{"compound": "MgZrAu2Si2", "space_group": "P-6m2, No. 187", "method": "MACE-MPA-0 (machine-learned potential)", "min. optical phonon freq. at Γ (imag. as negative) [cm^-1]": 74.80}
{"compound": "Ta2CrFe", "space_group": "Fm-3m", "system": "+3% biaxial strain in the (001) plane, other dimensions held", "method": "DFT (PBEsol)", "min. optical phonon freq. at Γ (imag. as negative) [cm^-1]": 147.4}
{"compound": "YScIn2N4", "space_group": "P4/mmm", "method": "DFT (PBEsol)", "remark": "doubtful", "min. optical phonon freq. at Γ (imag. as negative) [cm^-1]": -118.2}
{"compound": "V2Al3", "space_group": "C2/m", "system": "+2% uniaxial strain along [001], other dimensions held", "method": "r2SCAN meta-GGA", "min. optical phonon freq. at Γ (imag. as negative) [cm^-1]": 193.7}
{"compound": "B2 CoAl", "system": "(111) biaxial strain, ε = +2%", "method": "HSE03", "min. optical phonon freq. at Γ (imag. as negative) [cm^-1]": 306.4}
{"compound": "CoAg5", "space_group": "Cmmm", "method": "EAM (force field)", "remark": "not the ground state", "min. optical phonon freq. at Γ (imag. as negative) [cm^-1]": 99.42}
{"compound": "MnRuRhGe", "space_group": "F-43m, No. 216", "method": "r2SCAN meta-GGA", "min. optical phonon freq. at Γ (imag. as negative) [cm^-1]": 190.7}
{"compound": "ScTaN2O", "space_group": "Ima2, No. 46", "method": "MACE-MPA-0 (machine-learned potential)", "remark": "doubtful", "min. optical phonon freq. at Γ (imag. as negative) [cm^-1]": -124.1}
{"compound": "δ-AuSn", "space_group": "P6_3/mmc, No. 194", "method": "BLYP", "min. optical phonon freq. at Γ (imag. as negative) [cm^-1]": 35.75}
{"compound": "GaAl5P5Sb", "space_group": "P3m1", "method": "DFT (PBEsol)", "min. optical phonon freq. at Γ (imag. as negative) [cm^-1]": 42.98, "mean phonon thermal conductivity κph at a temperature of 300 K [W/(m K)]": 20.05, "300 K lattice thermal conductivity (LTC) transverse to the c axis [W/(m K)]": 25.85, "lattice contribution to the c-axis thermal conductivity at 300 K [W/(m K)]": 8.443, "average lattice thermal conductivity of the isotopically pure crystal at 300 K [W/(m K)]": 20.22}
{"compound": "LaHfAs2", "space_group": "R-3m, No. 166", "method": "MACE-MPA-0 (machine-learned potential)", "min. optical phonon freq. at Γ (imag. as negative) [cm^-1]": 89.86}
{"compound": "Na2Al2STeSe2", "space_group": "C2, No. 5", "system": "same cell size and shape as Ag2Al2STeSe2", "method": "r2SCAN meta-GGA", "min. optical phonon freq. at Γ (imag. as negative) [cm^-1]": 40.48, "mean electronic dielectric constant ε∞": 4.462, "long-wavelength index of refraction (isotropic average)": 2.112}
{"compound": "LaSc2Al3N6", "space_group": "P3m1, No. 156", "method": "PET-OMAD-S (machine-learned potential)", "min. optical phonon freq. at Γ (imag. as negative) [cm^-1]": 27.11}
{"compound": "ordered InAs0.25Sb0.75", "space_group": "Pmm2, No. 25", "system": "(001) biaxial strain, ε = +2%", "method": "DFT (PBEsol)", "remark": "doubtful: differences from other cells or methods may come from unequal k-meshes, smearings or other settings", "min. optical phonon freq. at Γ (imag. as negative) [cm^-1]": 36.97}
{"compound": "CuNiGe3O8", "space_group": "Cm, No. 8", "system": "(100) biaxial strain, ε = -1.5%", "method": "HSE06 hybrid DFT", "min. optical phonon freq. at Γ (imag. as negative) [cm^-1]": 159.2}
{"compound": "ordered Hf0.5Zr1.5Pd", "space_group": "P4mm, No. 99", "method": "r2SCAN meta-GGA", "min. optical phonon freq. at Γ (imag. as negative) [cm^-1]": 67.43}